{"formula": "solid Pd(C7H5O2)2 (C7H5O2 has SMILES O=c1cccccc1[O-])", "case": "molecular crystal, space group P21/c, 4 formula units per primitive cell", "xc": "rev-vdW-DF2", "mean Pd-O bond length [Å]": 1.992, "intermolecular d_min(O···H) [Å]": 2.28, "intermolecular d_min(C···C) [Å]": 3.27, "intermolecular d_min(C···H) [Å]": 2.72, "intermolecular d_min(Pd···Pd) [Å]": 3.78}